chalcopyrite CuGaSe₂, at a temperature of 600 K
functional: r²SCAN
cubic forces at classical thermal displacements percent of harmonic: 30
four phonon percent of heat carrying phonons scattering: 26
tunnelling percent of conductivity: 5